crystal	space group	system	functional	remark	result	expt.
Pb1 S1	Cmcm, no. 63	-	HSE06@PBE	-	calculated E_g 1.58 eV	Pb1 S1 (phase not stated): band gap 0.4 eV (298 K, depends on assumed effective masses, p-n junction measurements)
Mo1 S4 W1	-	freestanding sheet	vdW-DF-cx	-	E_vac − E_CBM 4.04 eV	-
HfCr2N3	I4/mmm	-	r2SCAN meta-GGA	-	magnetic moment per atom 0.95 Bohr magnetons per atom	-
Mo2S3Te	P3m1	-	revPBE	-	calculated E_g 0.30 eV	-
Mo1 O6 Te1	Pmn2₁, no. 31	-	DFT (PBE)	doubtful: it includes the strain energy of another functional's geometry	ΔE_f -0.95 eV per atom	-
Ga2 In3 Sb5	Cm, no. 8	-	r2SCAN meta-GGA	-	length of lattice vector a 14.95 Å; cell length b 4.516 Å; length of lattice vector c 11.07 Å; crystallographic density D_x 5.570 g/cm³; mean nearest-neighbor separation 2.730 Å; lattice angle β of the conventional cell 119.4 °	-
TaCrN2	Imm2	-	DFT (PBEsol)	-	ΔE_f -1.01 eV per atom	-
MoCu	R-3m	-	DFT (PBEsol)	-	length of lattice vector a 2.643 Å; length of lattice vector c 13.56 Å; crystallographic density D_x 9.688 g/cm³; mean nearest-neighbor separation 2.643 Å	-
N1 Zr1	P6₃/mmc, no. 194	-	DFT (PBEsol)	without LO-TO splitting	top zone-centre optical mode 645 cm-1	-
WZ InAs	-	-	DFT (PBE)	-	bulk modulus B 48 GPa	InAs (zincblende, F-43m): bulk modulus 60 GPa
Al1 F5 Fe1	Immm, no. 71	uniaxially strained by +2.25% along [010], zero transverse strain	DFT (PBEsol)	-	magnetic moment per atom 0.57 Bohr magnetons per atom	-
Mn6 Pd1 Ru1	P6̄m2, no. 187	+0.75% (0001) biaxial strain	DFT-LDA	-	density of states N(E) averaged over approximately E_F ± 0.2 eV 1.096 states/eV per atom	-
Fe9 Ni2 Pt1	P4/mmm, no. 123	-	MACE-MPA-0 (machine-learned potential)	-	bulk modulus B 192 GPa	-
GeCSi6	R3	-	DFT (PBE)	-	density of states N(E) averaged over approximately E_F ± 0.2 eV 0.138 states/eV per atom	-
Pt1 Si4 Ti2 Zr1	Pm, no. 6	-1.5% axial strain in the [010] direction	DFT (PBE)	-	longest Zr–X distance (X = first-shell neighbor) 2.723 Å; average lateral strain 0.686 %	-
Ba1 Ca1 O6 V2	P6̄m2, no. 187	-	optB88-vdW	-	largest on-site spin moment 0.245 Bohr magnetons	-
W3MoS8	P-6m2	-1.5% biaxial strain in the (0001) plane	PBE+D3(BJ)	-	volume per atom 16.9 Å^3/atom	-
I1 K10 N3	P6̄m2, no. 187	-	MS2	-	calculated E_g 0.00 eV	-
Bi2 Ge1 Sb2 Te7	P3m1, no. 156	-3% (0001) biaxial strain	rev-vdW-DF2	-	length of lattice vector a 4.216 Å; length of lattice vector c 24.62 Å; crystallographic density D_x 7.130 g/cm³; mean nearest-neighbor separation 3.024 Å; shortest Bi–X distance (X in the first shell) 3.048 Å; longest Bi–X distance (X = first-shell neighbor) 3.254 Å	-
HfTiO4	I-4m2	-	GW (G0W0@PBEsol)	-	calculated minimum direct energy gap 4.429 eV	-
AlCu	Pm-3m	-	r2SCAN meta-GGA	-	ΔE_f -0.17 eV per atom	AlCu (η2, C2/m): formation enthalpy -39.9 kJ/mol
Cd1 Fe1 Te2	P4̄m2, no. 115	(001) in-plane biaxial strain of +3%, no out-of-plane cell relaxation	DFT (PBEsol)	doubtful	density of states N(E) averaged over approximately E_F ± 0.4 eV 0.737 states/eV per atom	-
Al1 Bi2 Fe1 O6	R3, no. 146	+2.25% axial strain in the [0001] direction	MACE-MPA-0 (machine-learned potential)	not the ground state	volume per atom 12.6 Å^3/atom	-
Ge1 Si7	P4̄3m, no. 215	-1.5% (001) biaxial strain	DFT (PBEsol)	-	volume per atom 20.0 Å^3/atom	-